Calculated properties

r2SCAN gives Zn substituting for In (10-fold site) in BaIr2In9 in P6/mmm (1 in 18) a lattice constant a of 8.909 Å, a lattice constant c of 4.273 Å, a mean distance from the doped site to its 10 nearest neighbours of 3.037 Å and a change in volume per atom of -1.240 %. r²SCAN+rVV10+SOC predicts that the (001) surface of Ta2WC3 in I4/mmm (13.2 Å film) has a work function of 3.90 eV. PBEsol predicts that Mg replacing Li in BiTlLi2Cl6 in R-3 (1 in 6) has a substitution energy of 0.87 eV. HSE06 predicts that Zn replacing In (site 2 of 3) in In5Hf6Sb in Cmmm (1 in 15) has a density of states within about 0.4 eV of the Fermi level of 0.479 states/eV per atom.